Calculated properties

- La5Ag in Cm: r2SCAN ρλ along the worst axis 28.6 ×10⁻¹⁶ Ω m², degree of transport spin polarisation 1 %
- orthorhombic Y2Co3Ga9 in #63: r2SCAN ρλ along the worst axis 41.2 ×10⁻¹⁶ Ω m²
- tetragonal TaRu2Pd in #123: r2SCAN ρλ along the worst axis 9.68 ×10⁻¹⁶ Ω m²
- orthorhombic La4InSnO in #63: r2SCAN ρλ along the worst axis 38.2 ×10⁻¹⁶ Ω m², degree of transport spin polarisation -1 %
- tetragonal BaMgPt2Ga in #119: r2SCAN ρλ along the worst axis 19.6 ×10⁻¹⁶ Ω m²
- tetragonal ordered Mg0.5Zn0.5Ni in #123: r2SCAN ρλ along the worst axis 18.2 ×10⁻¹⁶ Ω m²
- tetragonal Ba2AuZn3Ge4 in #115: r2SCAN ρλ along the worst axis 38.2 ×10⁻¹⁶ Ω m²
- rhombohedral K4LiPa3Se8 in #166: r²SCAN+rVV10 ρλ along the worst axis 647 ×10⁻¹⁶ Ω m², degree of transport spin polarisation 100 %
- Sc4Pd5Pt in C2/m: r2SCAN ρλ along the worst axis 20.1 ×10⁻¹⁶ Ω m²
- orthorhombic CaFeAl4 in #51: r2SCAN ρλ along the worst axis 115 ×10⁻¹⁶ Ω m²
- BaNiGa3 in Cmcm: r2SCAN ρλ along the worst axis 21.7 ×10⁻¹⁶ Ω m²
- Hf2Rh5As in Pbam: r2SCAN ρλ along the worst axis 408 ×10⁻¹⁶ Ω m²
- orthorhombic Zr6FeNi in #38: r2SCAN ρλ along the worst axis 44.1 ×10⁻¹⁶ Ω m²
- CaAuGe in Pnma: r2SCAN ρλ along the worst axis 96.7 ×10⁻¹⁶ Ω m²
- SrCuAuGe2 in I-4m2: r2SCAN ρλ along the worst axis 16.3 ×10⁻¹⁶ Ω m²
- orthorhombic Ta2NbSi6 in #21: r2SCAN ρλ along the worst axis 20.6 ×10⁻¹⁶ Ω m²
- HfZr3C2Se2 in P3m1: r2SCAN ρλ along the worst axis 57.7 ×10⁻¹⁶ Ω m²
- BaLaMg2Sn2 in P-3m1: r2SCAN ρλ along the worst axis 95.2 ×10⁻¹⁶ Ω m²
- Sr2Pd4Sb3P in P-4m2: r2SCAN ρλ along the worst axis 52.1 ×10⁻¹⁶ Ω m²
- BaSr2CaAg in P4/mmm: r2SCAN ρλ along the worst axis 31.6 ×10⁻¹⁶ Ω m², degree of transport spin polarisation 13 %
- tetragonal Ba2PdGa10 in #139: r2SCAN ρλ along the worst axis 44.3 ×10⁻¹⁶ Ω m²
- orthorhombic Lu2FeB6 in #55: r2SCAN ρλ along the worst axis 64.5 ×10⁻¹⁶ Ω m²
- monoclinic Sr2CaLaS4 in #10: r²SCAN+rVV10 ρλ along the worst axis 35.4 ×10⁻¹⁶ Ω m²
- tetragonal Y2NiCu3Al4 in #115: r2SCAN ρλ along the worst axis 15.3 ×10⁻¹⁶ Ω m²
- orthorhombic Ti4NbRu3 in #47: r2SCAN ρλ along the worst axis 15.8 ×10⁻¹⁶ Ω m²
- tetragonal Y2Ag2Au in #139: r2SCAN ρλ along the worst axis 17.3 ×10⁻¹⁶ Ω m²
- orthorhombic Zr2ZnGa2 in #43: r2SCAN ρλ along the worst axis 21.2 ×10⁻¹⁶ Ω m²
- NbV2Al in P4/mmm: r2SCAN ρλ along the worst axis 33.6 ×10⁻¹⁶ Ω m²
- PrPt3B in P4mm: r2SCAN ρλ along the worst axis 31.5 ×10⁻¹⁶ Ω m²
- HoAu2Si2 in I4/mmm: r2SCAN ρλ along the worst axis 18.3 ×10⁻¹⁶ Ω m²
- orthorhombic Y3Sc4Rh4 in #71: r2SCAN ρλ along the worst axis 36.9 ×10⁻¹⁶ Ω m²
- orthorhombic ZrNbSi in #62: r2SCAN ρλ along the worst axis 27.5 ×10⁻¹⁶ Ω m²